DFT results

- Sn-doped AlP (F-43m, 6.25% of Al sites substituted, 1.5×10²¹ cm⁻³), periodic charge-neutral doping, pristine r2SCAN lattice constants, SOC not included: r2SCAN (remark: not checked against measurements) Fermi level referenced to the CBM in the charged, jellium-compensated undoped cell with as many conduction electrons 0.521 eV
- cubic BN (F-43m) with S/(S+N) = 3.12% (2.7×10²¹ cm⁻³), periodic charge-neutral doping, pristine r2SCAN lattice constants, SOC not included: HSE06 on r2SCAN geometries (remark: not checked against measurements) E_F relative to the CB edge (undoped host, rigid bands, equal number of added electrons) 0.762 eV, g(E_F) of the undoped host in the rigid-band model at equal electron concentration 5.7e+21 per eV per cm³
- wurtzite CdSe (P63mc) with Al on 2.78% of the Cd sites (4.9×10²⁰ cm⁻³), periodic array of neutral dopants, at the undoped r2SCAN+rVV10 lattice, no spin-orbit coupling: r2SCAN (remark: not checked against measurements) Fermi level referenced to the CBM in the charged, jellium-compensated undoped cell with as many conduction electrons 1.100 eV
- Sn-doped BAs (F-43m, 3.12% of B sites substituted, 1.1×10²¹ cm⁻³), periodic charge-neutral doping, pristine r2SCAN lattice constants, SOC not included: HSE06 on r2SCAN geometries (remark: not checked against measurements) E_F relative to the CB edge (undoped host, rigid bands, equal number of added electrons) 0.307 eV, g(E_F) of the undoped host in the rigid-band model at equal electron concentration 6.7e+21 per eV per cm³
- C-doped BAs (F-43m, 6.25% of B sites substituted, 2.3×10²¹ cm⁻³), periodic charge-neutral doping, pristine r2SCAN lattice constants, SOC not included: HSE06 on r2SCAN geometries (remark: not checked against measurements; the band is ill-defined at some k-points; the Fermi level is uncertain) E_F − E_C 0.426 eV
- In2O3 (Ia-3) with Sb on 3.12% of the In sites (9.5×10²⁰ cm⁻³), periodic array of neutral dopants, site beside 6 O, at the undoped r2SCAN lattice, site symmetry -3, no spin-orbit coupling: HSE06 on r2SCAN geometries (remark: not checked against measurements; another form is close in energy, and other methods may prefer it) E_F relative to the CB edge (undoped host, rigid bands, equal number of added electrons) 1.708 eV, g(E_F) of the undoped host in the rigid-band model at equal electron concentration 2.3e+21 per eV per cm³
- R3m InGaZnO4 with B substituted for 6.25% of the Zn atoms (7.7×10²⁰ cm⁻³), layered Ga/Zn ordering, periodically repeated neutral impurities of C_s symmetry, r2SCAN lattice of the pure host crystal, spin-orbit coupling not included: TASK on r2SCAN geometries (remark: not checked against measurements; another form is close in energy, and other methods may prefer it) E_F − E_C 0.913 eV
- Si3Ge (P-4m2) with Bi on 1.04% of the Si sites (3.8×10²⁰ cm⁻³), ordered alloy, periodic array of neutral dopants, site beside 2 Si and 2 Ge, at the undoped r2SCAN lattice, site symmetry mm2, no spin-orbit coupling: TASK on r2SCAN geometries (remark: not checked against measurements; another form is close in energy, and other methods may prefer it; the sampled k-points may miss some valleys) Fermi level referenced to the CBM in the charged, jellium-compensated undoped cell with as many conduction electrons 0.350 eV